DFT results

alpha-magnesium sesquicarbide, (100) surface, film thickness 15.8 Å
functional: HSE12s
theoretical smallest valence-to-conduction band gap at the same k-point: 2.189 eV